{"formula": "indium monobismuthide", "sg": "P4/nmm, #129", "xc": "DFT-HSE06", "density of states within about 0.4 eV of the Fermi level [states/eV per atom]": 0.278}
{"formula": "Sc3InGa2Al4N10", "sg": "C2, #5", "xc": "PET-MAD-S 1.6 (machine-learned potential)", "transverse speed of sound in a polycrystal [km/s]": 4.314, "elastic Debye temperature [K]": 622.8}
{"formula": "CuGeAsTe", "sg": "R3m, #160", "case": "neutral Ge vacancy, pure-element reservoirs, 28-atom supercell", "xc": "r²SCAN+SOC", "remark": "doubtful: it includes the strain energy of another functional's geometry", "defect formation energy [eV]": 0.9}
{"formula": "HfCoNiIn intermetallic", "sg": "F-43m, #216", "case": "(110) slab, d_slab = 4.4 Å", "xc": "DFT-HSE06", "remark": "doubtful", "work function [eV]": 4.2}
{"formula": "Ca2NiZn7 intermetallic", "sg": "P-4m2, #115", "case": "neutral Ca vacancy, 30 atoms per supercell", "xc": "r²SCAN+rVV10", "density of states within about 0.4 eV of the Fermi level [states/eV per atom]": 0.444}
{"formula": "Rh3Pt intermetallic", "sg": "I4/mmm, #139", "case": "(100) slab, d_slab = 3.8 Å", "xc": "DFT-r2SCAN", "density of states within about 0.2 eV of the Fermi level [states/eV per atom]": 2.059}
{"formula": "AgZnInSe3", "sg": "Cm", "xc": "DFT-PBEsol", "volume [Å³ per atom]": 26}
{"formula": "Fe2Ni3Cu intermetallic", "sg": "P4/mmm, #123", "case": "(110) slab, d_slab = 5.3 Å", "xc": "N12", "net moment [μB per atom]": 1.2}
{"formula": "Y2ZrAs3", "sg": "I4/mmm", "case": "(001) surface, 16.8 Å film", "xc": "DFT-r2SCAN", "density of states within about 0.2 eV of the Fermi level [states/eV per atom]": 0.321}
{"formula": "Ti2Ag intermetallic", "sg": "I4/mmm, #139", "case": "substitutional Li impurity at the Ag site, 1 out of 9", "xc": "r²SCAN+SOC", "density of states within about 0.4 eV of the Fermi level [states/eV per atom]": 0.765}
{"formula": "TaSn3SSe7", "sg": "Pm, #6", "case": "neutral Se vacancy (site 3 of 7), 24 atoms per supercell", "xc": "HSE06+D3(BJ)", "density of states within about 0.4 eV of the Fermi level [states/eV per atom]": 0.229}
{"formula": "indium gallium aluminum antimonide In3Ga2AlSb6", "sg": "P2, #3", "xc": "DFT-r2SCAN", "lattice constant a [Å]": 6.341, "lattice constant b [Å]": 6.376, "lattice constant c [Å]": 10.02}